Calculated properties

compound, case, theory, remark, result
"HfO2:Sn (Pca2₁, Sn on 6.25% of cation sites)", "on a (111) polar-phase template at 0% epitaxial strain, in its own energetically favored orientation, one Hf30Sn2O64 quasirandom configuration", r2SCAN+rVV10, -, cell volume divided by the number of cation sites 33.10 Å³; half the trace of the in-plane stress tensor (tensile positive) -0.2 GPa
wurtzite GaN with In on 16.7% of the cation sites, "(0001) film at +3% biaxial strain, one quasi-random Ga40In8N48 cell, uniform polarization reversal through the layered hexagonal structure", r2SCAN+rVV10, -, volume per cation site at the transition state 23.38 Å³; c/a ratio in the transition-state geometry 1.458; computed Eg (at the transition state) 1.58 eV
rocksalt-structured Zn0.67Mg0.33O with substitutional Sc (8.33% of cation sites) and charge-compensating cation vacancies (4.17% of cation sites), "unstressed, disorder represented by a single Zn26Mg16Sc4O48 quasirandom cell", r2SCAN+rVV10, -, cell volume divided by the number of cation sites 19.19 Å³
polar orthorhombic (Pca21) Hf0.5Zr0.5O2, "clamped to the polar phase's (101) plane at +1% biaxial strain, in its own lowest orientation, one quasi-random Hf16Zr16O64 cell", r2SCAN+rVV10, -, cell volume divided by the number of cation sites 33.89 Å³; half the trace of the in-plane stress tensor (tensile positive) 3.7 GPa
polar orthorhombic (Pca21) ZrO2 with C on 1.56% of the anion sites and compensating vacancies on 1.56% of the O sites, "stress-free, Zr32CO62 cell, uniform polarization reversal through the tetragonal structure", r2SCAN+rVV10, -, volume per cation site at the transition state 33.99 Å³; computed Eg (at the transition state) 3.10 eV
tetragonal (P42/nmc) Hf0.5Zr0.5O2 with La on 6.25% of the cation sites and Ta on 6.25% of the cation sites, "clamped to the polar phase's (001) plane at +2% biaxial strain, in its own lowest orientation, one quasi-random Hf14Zr14La2Ta2O64 cell", r2SCAN+rVV10, "the tetragonal cell is distorted, and is tetragonal only on average", cell volume divided by the number of cation sites 35.55 Å³; half the trace of the in-plane stress tensor (tensile positive) -0.1 GPa
"(Zn, Sn)-codoped AlN in the rocksalt structure (25% and 25% of cation sites, respectively)", "unstressed, disorder represented by a single Al24Zn12Sn12N48 quasirandom cell", r2SCAN+rVV10, -, cell volume divided by the number of cation sites 19.46 Å³
"Pca2₁ Hf0.5Zr0.5O2 with 6.25% Ba on cation sites, compensated by vacancies on 3.12% of O sites", "Hf15Zr15Ba2O62 SQS (one configuration), (111) film strained biaxially by 0%, collective polarization reversal, anions crossing the cation planes, Pbcm-mediated", r2SCAN+rVV10, -, volume per cation site at the transition state 33.70 Å³; computed Eg (at the transition state) 4.06 eV
"Pca2₁ Hf0.5Zr0.5O2 with 3.12% Be on cation sites, compensated by vacancies on 1.56% of O sites", "(001) film, in-plane biaxial strain +2%, a single quasi-random Zr16Hf15BeO63 configuration, best (lowest) unconstrained path found for reversing P in 32 f.u.", r2SCAN+rVV10, -, volume per cation site at the transition state 34.65 Å³; computed Eg (at the transition state) 4.32 eV
"Pca2₁ HfO2 with 6.25% Y on cation sites, compensated by vacancies on 1.56% of O sites", "Hf30Y2O63 SQS (one configuration), (111) film strained biaxially by +2%, collective polarization reversal, anions crossing the cation planes, Pbcm-mediated", r2SCAN+rVV10, -, volume per cation site at the transition state 33.67 Å³; computed Eg (at the transition state) 3.90 eV
polar orthorhombic (Pca21) HfO2 with N on 3.12% of the anion sites and F on 3.12% of the anion sites, "stress-free, Hf32O60N2F2 cell, uniform polarization reversal through the tetragonal structure", r2SCAN+rVV10, the tetragonal structure is distorted, volume per cation site at the transition state 33.39 Å³; computed Eg (at the transition state) 4.86 eV
"zinc blende ZnO doped with Hf on 2.08% of cation sites, charge-compensated by cation vacancies on 2.08% of cation sites", "unstressed, disorder represented by a single Zn46HfO48 quasirandom cell", r2SCAN+rVV10, -, cell volume divided by the number of cation sites 23.53 Å³